With r2SCAN+rVV10, we obtain for triclinic C₅H₁₁Cl₂O₃V [No. 2] a ratio of bulk modulus to shear modulus of 1.80, a longitudinal wave velocity of 3.58 km s⁻¹, a transverse acoustic velocity of 2.02 km s⁻¹, an average sound velocity of 2.25 km s⁻¹, a TD of 313 K and an amorphous limit of the lattice thermal conductivity of 0.93 W/(m·K).
Calculations on BaP2O6 [P212121] with r2SCAN yield a Vzz at the Ba nucleus of -7.13 ×10²¹ V/m², an EFG asymmetry parameter η at the Ba site of 0.98, an abs(CQ) for Ba of 40.7 MHz and a highest NQR transition frequency for Ba of 23.4 MHz.
Calculations on tetragonal BiSr₃Te₄ [No. 139] with r2SCAN+rVV10 yield a wavelength of the reflectance dip of 600 nm and a reflectance R(λ_dip) of 10 %.
With r2SCAN+U, we obtain for tetragonal NbCu₂EuSr₂O₈ [No. 140] an average net Bader charge per Sr atom of 1.64 e, an average net Bader charge per Eu atom of 2.04 e, an average net Bader charge per Cu atom of 1.12 e, an average net Bader charge per Nb atom of 2.86 e and an average net Bader charge per O atom of -1.30 e.
Calculations on cubic Mn₄SrF₁₂ [No. 229] with r2SCAN+U yield a Vzz at the Sr nucleus of 0.00 ×10²¹ V/m², a Vzz at the Mn nucleus of -1.51 ×10²¹ V/m², an EFG asymmetry parameter η at the Mn site of 0.00, an abs(CQ) for Mn of 12.0 MHz, a highest NQR transition frequency for Mn of 3.61 MHz and a Vzz at the F nucleus of 11.3 ×10²¹ V/m².
With r2SCAN+U, we obtain for tetragonal TaCrO₄ [No. 109] an electron density-of-states effective mass of 4.0 m_0, an effective density of states at the conduction band edge at 300 K of 2e+20 per cm³, an energy separation to the next conduction band of the same spin of 0.05 eV, an effective hole mass of 6.5 m_0, a density of states effective mass of holes of 7.2 m_0 and an effective DOS Nv (T = 300 K) of 4.8e+20 per cm³.
Calculations on triclinic C₅H₁₁F₃N₂ [No. 2] with r2SCAN+rVV10 yield an electron band mass of 5.10 m_0.
Calculations on orthorhombic GaSc₃N [No. 63] with r2SCAN yield a Vzz at the Ga nucleus of 10.4 ×10²¹ V/m², an EFG asymmetry parameter η at the Ga site of 0.34, an abs(CQ) for Ga of 43.2 MHz, a highest NQR transition frequency for Ga of 22.0 MHz, a Vzz at the N nucleus of -0.28 ×10²¹ V/m² and an EFG asymmetry parameter η at the N site of 0.73.